{"compound": "ZrAl2SrO6", "space_group": "I-42m, No. 121", "system": "external pressure of 5 GPa", "method": "GGA-PBEsol", "lattice constant a [Å]": 5.142, "lattice constant c [Å]": 7.462, "density [g/cm³]": 5.535, "mean distance to the nearest neighbour [Å]": 1.964, "shortest distance from Al to its first shell of neighbours [Å]": 1.865, "longest distance from Al to its first shell of neighbours [Å]": 1.894}
{"compound": "GeSi3O8", "space_group": "P312, No. 149", "system": "ordered P312 structure with 38% unlike-atom pairs", "method": "GGA-PBEsol", "volume [Å³/atom]": 16.3}
{"compound": "SnSi4Ge5", "space_group": "I-4, No. 82", "system": "under uniaxial strain of -1% in the [001] direction", "method": "GFN1-xTB (tight binding)", "mean electron effective mass [m_e]": 0.33}
{"compound": "WSTe", "space_group": "P-6m2", "method": "SevenNet-0 (machine-learned potential)", "remark": "doubtful: it includes the strain energy of another functional's geometry", "formation energy [eV/atom]": -0.41}
{"compound": "Bi2S3", "space_group": "R-3m", "method": "DFT-LDA", "calculated smallest direct gap [eV]": 0.597, "observed": "Bi2S3 (Pnma): smallest direct gap 1.7 eV (electrodeposited film)"}
{"compound": "yttrium oxychloride (YOCl)", "system": "2D sheet", "method": "r²SCAN", "electron affinity [eV]": 1.87}
{"compound": "InAl3", "space_group": "P-6m2", "method": "r²SCAN", "remark": "without LO-TO splitting", "highest zone-center phonon frequency [cm-1]": 306}
{"compound": "ZrAg2SrSe4", "space_group": "Cmm2, No. 35", "method": "GGA-PBE", "mean electron effective mass [m_e]": 0.35}
{"compound": "AlMn8Nb3", "space_group": "P3m1, No. 156", "method": "GGA-PBE", "lattice constant a [Å]": 4.771, "lattice constant c [Å]": 7.872}
{"compound": "magnesium germanium phosphide (MgGeP2)", "space_group": "Pna21, No. 33", "method": "GGA-PBE", "formation energy [eV/atom]": -0.33}
{"compound": "Al4As3Sb", "space_group": "Cm, No. 8", "method": "RPBE+D3", "hole mass (harmonic mean over directions) [m_e]": 0.275}
{"compound": "Ge3C", "space_group": "P3m1", "method": "r2SCAN+rVV10", "volume [Å³/atom]": 17.1}